## hexagonal BaAu2Ga3 in P6/mmm
r2SCAN results
unscreened plasma energy of free electrons: 6.34 eV
least unscreened plasma energy over polarisations: 6.05 eV
lowest plasmon: 11.46 eV
plasmonic quality −ε1/ε2 at 633 nm: 0.69
sunlight absorbed by an opaque piece: 28 %
daylight through a 10 nm film: 26 %

## monoclinic Cu5Te2S2 in C2/m
r2SCAN results
unscreened plasma energy of free electrons: 2.36 eV
least unscreened plasma energy over polarisations: 1.42 eV
lowest plasmon: 16.95 eV
plasmonic quality −ε1/ε2 at 633 nm: 0.14
sunlight absorbed by an opaque piece: 61 %
daylight through a 10 nm film: 55 %

## ScTiRh6 in P4/mmm
r2SCAN results
unscreened plasma energy of free electrons: 5.72 eV
least unscreened plasma energy over polarisations: 5.48 eV
lowest plasmon: 9.74 eV
plasmonic quality −ε1/ε2 at 633 nm: 0.32
sunlight absorbed by an opaque piece: 31 %
daylight through a 10 nm film: 15 %

## monoclinic Hf2Pd3 in C2/m
r2SCAN results
unscreened plasma energy of free electrons: 3.88 eV
least unscreened plasma energy over polarisations: 3.34 eV
lowest plasmon: 12.09 eV
sunlight absorbed by an opaque piece: 49 %
daylight through a 10 nm film: 38 %
width of hyperbolic range: 0.00 eV

## tetragonal HfPd6Pt in P4/mmm
r2SCAN results
unscreened plasma energy of free electrons: 4.16 eV
least unscreened plasma energy over polarisations: 3.90 eV
lowest plasmon: 9.07 eV
sunlight absorbed by an opaque piece: 39 %
daylight through a 10 nm film: 16 %
width of hyperbolic range: 0.00 eV

## orthorhombic Sc3Co2Si7 in Cmmm
r2SCAN results
unscreened plasma energy of free electrons: 4.07 eV
least unscreened plasma energy over polarisations: 2.79 eV
lowest plasmon: 18.11 eV
sunlight absorbed by an opaque piece: 42 %
daylight through a 10 nm film: 21 %
width of hyperbolic range: 0.00 eV

## SbAs2 in C2/m
r²SCAN+rVV10 results
unscreened plasma energy of free electrons: 1.86 eV
least unscreened plasma energy over polarisations: 1.54 eV
lowest plasmon: 17.73 eV
sunlight absorbed by an opaque piece: 42 %
daylight through a 10 nm film: 15 %
width of hyperbolic range: 0.00 eV

## Sc4ZrIn in Pmmm
r2SCAN results
unscreened plasma energy of free electrons: 2.71 eV
least unscreened plasma energy over polarisations: 2.05 eV
lowest plasmon: 13.60 eV
plasmonic quality −ε1/ε2 at 633 nm: 0.20
sunlight absorbed by an opaque piece: 42 %
daylight through a 10 nm film: 28 %

## monoclinic Sc3CSeF in P21/m
r2SCAN results
unscreened plasma energy of free electrons: 2.53 eV
least unscreened plasma energy over polarisations: 1.38 eV
lowest plasmon: 16.12 eV
sunlight absorbed by an opaque piece: 67 %
daylight through a 10 nm film: 53 %
width of hyperbolic range: 0.18 eV

## tetragonal MgNb4Ru5 in P4/mmm
r2SCAN results
unscreened plasma energy of free electrons: 3.74 eV
least unscreened plasma energy over polarisations: 1.66 eV
lowest plasmon: 12.19 eV
sunlight absorbed by an opaque piece: 41 %
daylight through a 10 nm film: 12 %
width of hyperbolic range: 0.00 eV

## tetragonal RuPt in P4/nmm
r2SCAN results
unscreened plasma energy of free electrons: 7.59 eV
least unscreened plasma energy over polarisations: 5.80 eV
plasmonic quality −ε1/ε2 at 633 nm: 0.98
sunlight absorbed by an opaque piece: 20 %
daylight through a 10 nm film: 10 %
width of hyperbolic range: 0.00 eV

## rhombohedral Sr3Cu2Al7 in R-3m
r2SCAN results
unscreened plasma energy of free electrons: 4.53 eV
least unscreened plasma energy over polarisations: 3.96 eV
lowest plasmon: 12.92 eV
plasmonic quality −ε1/ε2 at 633 nm: 0.32
sunlight absorbed by an opaque piece: 35 %
daylight through a 10 nm film: 23 %

## orthorhombic V6Mo5Si in Immm
r2SCAN results
unscreened plasma energy of free electrons: 3.96 eV
least unscreened plasma energy over polarisations: 3.63 eV
lowest plasmon: 12.92 eV
plasmonic quality −ε1/ε2 at 633 nm: 0.08
sunlight absorbed by an opaque piece: 35 %
daylight through a 10 nm film: 15 %

## tetragonal La2MgIn5 in I4/mmm
r2SCAN results
unscreened plasma energy of free electrons: 4.68 eV
least unscreened plasma energy over polarisations: 4.56 eV
lowest plasmon: 11.77 eV
plasmonic quality −ε1/ε2 at 633 nm: 0.83
sunlight absorbed by an opaque piece: 31 %
daylight through a 10 nm film: 23 %

## tetragonal MnFe in P4/mmm
r2SCAN results
unscreened plasma energy of free electrons: 3.84 eV
least unscreened plasma energy over polarisations: 3.21 eV
lowest plasmon: 12.32 eV
sunlight absorbed by an opaque piece: 43 %
daylight through a 10 nm film: 15 %
width of hyperbolic range: 0.00 eV

## rhombohedral Bi3In3S8 in R-3m
r²SCAN+rVV10 results
unscreened plasma energy of free electrons: 2.91 eV
least unscreened plasma energy over polarisations: 2.35 eV
lowest plasmon: 1.03 eV
width of clear window above plasmon: 0.00 eV
sunlight absorbed by an opaque piece: 70 %
daylight through a 10 nm film: 60 %

## monoclinic La6C2NS3 in C2/m
r2SCAN results
unscreened plasma energy of free electrons: 2.88 eV
lowest plasmon: 0.89 eV
width of clear window above plasmon: 0.04 eV
sunlight absorbed by an opaque piece: 72 %
daylight through a 10 nm film: 66 %
width of hyperbolic range: 0.00 eV

## cubic Sc4PtGa12 in Im-3m
r2SCAN results
unscreened plasma energy of free electrons: 3.46 eV
lowest plasmon: 14.78 eV
plasmonic quality −ε1/ε2 at 633 nm: 0.17
sunlight absorbed by an opaque piece: 35 %
daylight through a 10 nm film: 19 %
mean interband ε2 from 800 to 2500 nm: 59

## rhombohedral Sc4NiAu2Zn in R-3m
r2SCAN results
unscreened plasma energy of free electrons: 4.51 eV
least unscreened plasma energy over polarisations: 4.13 eV
lowest plasmon: 12.36 eV
sunlight absorbed by an opaque piece: 42 %
daylight through a 10 nm film: 42 %
width of hyperbolic range: 0.00 eV

## tetragonal Sc2ZrTiO in P4/mmm
r2SCAN results
unscreened plasma energy of free electrons: 2.13 eV
least unscreened plasma energy over polarisations: 1.87 eV
lowest plasmon: 8.32 eV
plasmonic quality −ε1/ε2 at 633 nm: 0.09
sunlight absorbed by an opaque piece: 43 %
daylight through a 10 nm film: 28 %

## tetragonal BaPd2As2 in P4/nmm
r2SCAN results
unscreened plasma energy of free electrons: 4.12 eV
least unscreened plasma energy over polarisations: 1.37 eV
lowest plasmon: 12.62 eV
plasmonic quality −ε1/ε2 at 633 nm: 0.69
sunlight absorbed by an opaque piece: 42 %
daylight through a 10 nm film: 56 %

## rhombohedral Ba2Pt6InAl in R-3m
r2SCAN results
unscreened plasma energy of free electrons: 2.19 eV
least unscreened plasma energy over polarisations: 1.04 eV
lowest plasmon: 22.34 eV
plasmonic quality −ε1/ε2 at 633 nm: 0.10
sunlight absorbed by an opaque piece: 44 %
daylight through a 10 nm film: 28 %

## hexagonal ErPdPb in P-62m
r2SCAN results
unscreened plasma energy of free electrons: 3.22 eV
least unscreened plasma energy over polarisations: 1.78 eV
lowest plasmon: 13.34 eV
plasmonic quality −ε1/ε2 at 633 nm: 0.02
sunlight absorbed by an opaque piece: 43 %
daylight through a 10 nm film: 26 %

## Ta5Ru6Sn in P2/m
r2SCAN results
unscreened plasma energy of free electrons: 3.28 eV
least unscreened plasma energy over polarisations: 2.37 eV
lowest plasmon: 15.29 eV
sunlight absorbed by an opaque piece: 44 %
daylight through a 10 nm film: 15 %
width of hyperbolic range: 0.00 eV